Calculated properties

## vanadium beryllium silicide (VBeSi4) (I4/mcm)
DFT (r2SCAN) results
energy of formation: 0.1 eV/atom

## FeSeF7 (P2_1/c)
r²SCAN+U+rVV10 results
largest atomic moment: 4.07 μB
magnetisation: 0.00 T
lead of parallel spins over the best other order: -86 meV per magnetic atom

## barium copper oxide (Ba2CuO3) (Immm)
hybrid DFT (HSE06) results
largest atomic moment: 0.62 μB
magnetisation: 0.00 T

## ordered Bi2Te0.5S2.5 (P2_1/m)
PET-MAD, harmonic, on a structure that the potential relaxed and DFT didn't results
lowest optical phonon at Γ (negative if imaginary) by a learned potential: -3 cm⁻¹
highest phonon at Γ without the LO shift by a learned potential: 295 cm⁻¹
lowest phonon among the waves that double the cell (negative if imaginary) by a learned potential: -2 cm⁻¹
top of the phonon spectrum by a learned potential: 295 cm⁻¹

## lutetium zinc oxide (Lu2ZnO4) (Fd-3m)
DFT (r2SCAN) results
density: 8.48 g/cm³
energy above competing phases: 140 meV/atom
cohesive energy: 6.16 eV/atom

## Co4Zn (R-3m)
DFT (r2SCAN) results
remark: the magnetic order is undecided
largest atomic moment: 1.93 μB
magnetisation: 0.00 T
size of the spin polarisation at Fermi level: 0.00 %
lead of parallel spins over the best other order: -2 meV per magnetic atom

## perovskite ScYO3
DFT (r2SCAN) results
energy of formation: -3.9 eV/atom

## Y2PtAs2 (R-3m)
DFT (r2SCAN) results
shear modulus: 48 GPa
Young's modulus: 126 GPa